Calculated properties

We ran transition-state theory on rev-vdW-DF2//r²SCAN+rVV10 on the etch step (*O)3Si(OH) + HF(g) → (*O)3SiF + H2O(g) (HF replacing OH) on amorphous SiO2 terminated with free OH groups at 1.4 per nm² (Si site with initial Si-O bond lengths of 1.62, 1.64, 1.64 and 1.66 Å, cleavage of the 1.62 Å bond, 1.45 nm² surface cell) (remark: r2SCAN+rVV10 missed its lab check on barriers; one patch of a glass that a learned potential made; one site of one small amorphous model; other bonds change too; the surface is metastable, as it has a lower form) and found that its log base 10 of the per-second reaction rate constant of the adsorbed species at 25 °C is -6.6, its log base 10 of the per-second reaction rate constant of the adsorbed species at 250 °C is 1.4 and its log base 10 of the per-second reaction rate constant of the adsorbed species at 600 °C is 5.5.